First-principles data

fluorinated m-HfO2(-111) with 18.3 F/nm², reaction Hf(acac)2* + F* + Sn(acac)2(g) → Hf(acac)3* + SnF(acac)(g) at a top Hf atom (originally bonded to 6 F; already out on the surface, 6.3 Å from its lattice site), reconstructed surface, 1.31 nm² cell by ωB97M-V//r²SCAN+rVV10 (remark: not checked against measurements; crowded by its periodic images; the surface has many rebuilt forms, and lower ones may exist; the surface is metastable, as it has a lower form) -> reaction energy of the ligand's uptake -0.42 eV
α-AlF3(01-12) at its sixfold site, reaction Al* + F* + Zn(C2H5)2(g) → Al(C2H5)* + ZnF(C2H5)(g) at a top Al atom (originally bonded to 6 F), 1.92 nm² cell by RPBE//r²SCAN+rVV10 (remark: not checked against measurements) -> reaction energy of the ligand's uptake 0.94 eV